Task: estimate the HSE06 result for the (11-20) surface plane of CrNbCN [R3m] (t_film = 9.2 Å) (remark: doubtful).
Answer: work function Φ 3.67 eV